WPtS3Te (P3m1), neutral platinum-on-tungsten antisite (PtW), 24-atom cell, from the pure elements
functional: PET-MAD-S 1.6 (machine-learned potential)
remark: doubtful: it includes the strain energy of another functional's geometry
formation energy: 2.23 eV

TiSnSe4 (P3m1), neutral selenium-on-tin antisite (SeSn), 24-atom cell, from the pure elements
functional: SevenNet-0+D3(BJ) (machine-learned potential)
formation energy: 1.62 eV

Hf2TiC3 (P-3m1), neutral missing carbon atom (VC) (next to 6 Hf), 24-atom cell, from the pure elements
functional: PET-MAD-S 1.6 (machine-learned potential)
formation energy: 1.50 eV

SrIn2P2 (P63/mmc), neutral lithium interstitial (Li_i), 30-atom cell, from the pure elements
functional: DFT-PBE
formation energy: 0.12 eV

InGaSeTe, neutral selenium-on-tellurium antisite (SeTe) in a sheet, 36-atom cell, from the pure elements
functional: PBE+D3(BJ)
remark: doubtful: it includes the strain energy of another functional's geometry
formation energy: -0.72 eV

α-silicon nitride (P31c), neutral missing nitrogen atom (VN) (site 2 of 4), 28-atom cell, N-rich
functional: DFT-PBEsol
remark: doubtful: it includes the strain energy of another functional's geometry
formation energy: 5.60 eV

SnGe2 (P3m1), neutral missing tin atom (VSn) (site 2 of 2), 24-atom cell, Ge-rich
functional: DFT-PBE
formation energy: 2.44 eV

ZrTiH2 (Pmmm), neutral Zr vacancy, 32-atom cell, from the pure elements
functional: SevenNet-l3i5 (machine-learned potential)
formation energy: 1.98 eV